Compound	Space group	Method	Result
Ba4GeSiS8	Pmc21	r2SCAN+rVV10 and r2SCAN	C44 14.0 GPa; C55 23.7 GPa; C66 8.4 GPa
palladium tin sulfide (PdSnS)	Pca21	DFT-r2SCAN	C44 38.8 GPa; C55 45.5 GPa; C66 40.9 GPa
LiTiP2O7	P21	r2SCAN+U and HSE06	C46 -14.9 GPa
magnesium sulfide (MgS)	R3m	DFT-r2SCAN	C11 92.0 GPa; C12 48.9 GPa; C13 40.5 GPa; C33 96.0 GPa; C44 18.9 GPa; C14 -5.1 GPa
K2NdP5O15	Cc	DFT-r2SCAN	C11 84.4 GPa; C12 39.8 GPa; C13 37.5 GPa; C22 74.5 GPa; C23 28.8 GPa; C33 103 GPa
yttrium copper selenide (YCuSe2)	P3m1	DFT-r2SCAN	C11 122 GPa; C12 43.5 GPa; C13 40.6 GPa; C33 119 GPa; C44 22.8 GPa; C14 7.8 GPa
CdZn4Se4S	Imm2	DFT-r2SCAN	C11 106 GPa; C12 32.0 GPa; C13 53.1 GPa; C22 108 GPa; C23 53.9 GPa; C33 87.2 GPa
Zn2GeSiN4	P21	DFT-r2SCAN	C46 -1.1 GPa
Ga2SeS2	I41md	r2SCAN+rVV10 and r2SCAN	C11 79.4 GPa; C12 14.6 GPa; C13 14.7 GPa; C33 56.1 GPa; C44 25.1 GPa; C66 12.8 GPa
orthorhombic AgAlO2	-	DFT-r2SCAN	C11 137 GPa; C12 94.1 GPa; C13 96.0 GPa; C22 188 GPa; C23 116 GPa; C33 192 GPa
β-NaAlO2	-	DFT-r2SCAN	C11 143 GPa; C12 84.8 GPa; C13 32.8 GPa; C22 151 GPa; C23 67.2 GPa; C33 145 GPa
ZrAsO4	Cm	DFT-r2SCAN	C11 131 GPa; C12 40.6 GPa; C13 33.6 GPa; C22 229 GPa; C23 40.5 GPa; C33 116 GPa